Computed values

α-AlF3(01-12) at its fivefold site, reaction Al(CH3)* + F* + CH4(g) → Al(CH3)2* + HF(g) at a top Al atom (originally bonded to 5 F), 1.92 nm² cell / rev-vdW-DF2//r2SCAN+rVV10 (remark: not checked against measurements; a state may be metastable) / reaction energy of ligand uptake: 3.02 eV
LaF3(0001) facet, reaction La* + F* + CH3SH(g) → La(SCH3)* + HF(g) at a top La atom (originally bonded to 9 F), 1.33 nm^2 surface supercell / rev-vdW-DF2//r2SCAN+rVV10 (remark: not checked against measurements) / reaction energy of ligand uptake: 0.68 eV
chlorinated m-HfO2(-111) with 9.2 Cl/nm², reaction Hf* + Cl* + Hacac(g) → Hf(acac)* + HCl(g) at a top Hf atom (originally bonded to 4 O and 3 Cl), 1.31 nm^2 surface supercell / rev-vdW-DF2//r2SCAN+rVV10 (remark: not checked against measurements; includes the strain of a crowded layer; may include a rearrangement of the surface) / reaction energy of ligand uptake: -1.37 eV
six-coordinated surface site of ScF3(100), reaction Sc* + F* + Hacac(g) → Sc(acac)* + HF(g) at a top Sc atom (originally bonded to 6 F), 1.62 nm^2 surface supercell / r2SCAN+rVV10 (remark: not checked against measurements) / reaction energy of ligand uptake: -0.88 eV
amorphous AlOF model, reaction Al(hfac)* + F* + Hhfac(g) → Al(hfac)2* + HF(g) at a top Al atom (originally bonded to 4 F and 2 O), rebuilt surface geometry, in-plane cell area 1.39 nm² / RPBE//r2SCAN+rVV10 (remark: not checked against measurements; a state may be metastable; one site of one small amorphous model) / reaction energy of ligand uptake: 1.70 eV
fluorinated β-Ga2O3(010) with 11.6 F/nm², reaction Ga(acac)2* + F* + Hacac(g) → Ga(acac)3* + HF(g) at a top Ga atom (originally bonded to 3 F and 2 O), 1.37 nm^2 surface supercell / ωB97M-V//r2SCAN+rVV10 (remark: not checked against measurements; a state may be metastable; crowded by its periodic images; the surface is metastable, as it has a lower form) / reaction energy of ligand uptake: 0.32 eV
fluorinated alpha-Al2O3(0001), 10.2 F/nm², reaction Al(OCH3)2* + F* + Si(CH3)3(OCH3)(g) → Al(OCH3)3* + SiF(CH3)3(g) at a top Al atom (originally bonded to 3 F and 3 O), rebuilt surface geometry, in-plane cell area 1.37 nm² / ωB97M-V//r2SCAN+rVV10 (remark: not checked against measurements; the starting site has a lower form; the surface has many rebuilt forms, and lower ones may exist) / reaction energy of ligand uptake: -0.48 eV
β-ZrF4(100) carrying one extra ZrF4 formula unit, reaction Zr(acac)* + F* + Sn(acac)2(g) → Zr(acac)2* + SnF(acac)(g) at the added Zr atom (originally bonded to 6 F), 1.54 nm^2 surface supercell / rev-vdW-DF2//r2SCAN+rVV10 (remark: not checked against measurements) / reaction energy of ligand uptake: -0.73 eV
ZrF4 (β polymorph), (-111) surface, reaction Zr* + TMEDA(g) → Zr(TMEDA)* (TMEDA = tetramethylethylenediamine) at a top Zr atom (originally bonded to 6 F), 1.80 nm^2 surface supercell / r2SCAN+rVV10 (remark: not checked against measurements) / reaction energy of ligand uptake: -1.81 eV
(100) surface of δ-ZnCl2, reaction Zn* + TMEDA(g) → Zn(TMEDA)* (TMEDA = tetramethylethylenediamine) at a top Zn atom (originally bonded to 4 Cl), 1.82 nm^2 surface supercell / RPBE//r2SCAN+rVV10 (remark: not checked against measurements) / reaction energy of ligand uptake: 0.40 eV
six-coordinated surface site of GaF3(01-12), reaction Ga(hfac)* + F* + Hhfac(g) → Ga(hfac)2* + HF(g) at a top Ga atom (originally bonded to 6 F), 2.01 nm^2 surface supercell / r2SCAN+rVV10 (remark: not checked against measurements; a state may be metastable) / reaction energy of ligand uptake: 0.02 eV
(101) surface of α-cristobalite SiO2 with 4.9 F/nm², reaction Si* + F* + HCOOH(g) → Si(HCOO)* + HF(g) at a top Si atom (originally bonded to 3 O and 1 F), 1.63 nm^2 surface supercell / rev-vdW-DF2//r2SCAN+rVV10 (remark: not checked against measurements) / reaction energy of ligand uptake: 0.55 eV